Calculated properties

r²SCANh predicts that Ga₁₆AlSn₇O₃₉F [Pm, #6] has a crystal density of 5.87 g/cc and a decomposition energy ΔE_d (compound minus competing phases) of 91 meV per atom.
HSE06 gives YTh2GeSi4 [Fdd2] a magnetization M of 0.00 μB per atom.
r²SCAN+U gives the (10-1) face of nickel chromium oxide (Ni₈Cr₂O₁₁) [P-1, #2] a surface energy σ of 2.18 J/m2.
r2SCAN predicts that the (100) face of SrLaCdNbO₆ [P2₁, #4] has a surface energy σ of 1.09 J/m2.
r2SCAN predicts that the (20-1) face of Ga₅Al₃GeO₁₄ [Cm, #8] has a surface energy σ of 1.28 J/m2.
r2SCAN gives LiCa₃YMg₃SeS₇ [Pm, #6] a hydrogenic donor binding energy of 215.9 meV, an effective Bohr radius of a hydrogenic donor of 3.8 Å and an effective static dielectric constant seen by a point charge of 9.2.
HSE06 gives SiTeS [Cc, #9] a computed E_g^dir of 2.84 eV and a bandgap calculated with spin–orbit coupling (SOC) of 2.42 eV.
r²SCAN+rVV10 predicts that Ba7Ti4O15 [I4/mmm] has an enthalpy of formation of -3.35 eV atom⁻¹.
r²SCAN+rVV10 predicts that rubidium rhodium germanide (RbRh₄Ge₃) [P4/mmm, #123] has a bulk modulus B of 56 GPa.
r2SCAN gives the (0001) face of hafnium gallium boride (Hf₃Ga₂B₄) [P-6m2, #187] (remark: on (0001), next to Ga) a ΔE‡_diss from H₂O(g) (r²SCAN) of 0.29 eV, a dissociation barrier of adsorbed H₂O (r2SCAN) of 0.69 eV, a TS energy for H₂O bond scission calculated with the r2SCAN meta-GGA of 0.29 eV and a dissociative chemisorption energy of H₂O with fragments on neighbouring sites at the r²SCAN level of -0.45 eV.
r2SCAN gives the Ti-Ta-Ni compound Ti₃TaNi₁₂ [P-6m2, #187] a crystal density of 9.24 g/cc, a decomposition energy ΔE_d (compound minus competing phases) of 14 meV per atom, a cohesive energy of the solid of 5.29 eV atom⁻¹ and a density of states at the Fermi energy of 0.25 per eV per atom.
r2SCAN predicts that the Y-Ti-Ir compound YTi₁₇Ir₁₈ [P4/mmm, #123] has an enthalpy of formation of -0.92 eV atom⁻¹.
r2SCAN predicts that platinum copper beryllium germanide (Pt₂Cu₃Be₁₂Ge) [Imm2, #44] has an enthalpy of formation of -0.27 eV atom⁻¹.
BEEF-vdW, on RPBE's structures predicts that the (100) face of Ni₂AsP [P2₁/c, #14] (slab: large) has an E_ads(H) from BEEF-vdW of 0.41 eV, an E_ads(S) from BEEF-vdW of -0.28 eV and a ΔE_H* − ΔE_S* from BEEF-vdW of 0.69 eV.
r2SCAN predicts that Ga4As2O9 [P2/m] has a volume per atom of 12.1 A^3/atom.
vdW-DF3-opt2 predicts that AlGeTe [R-3m, #166] has a volume per atom of 28.3 A^3/atom.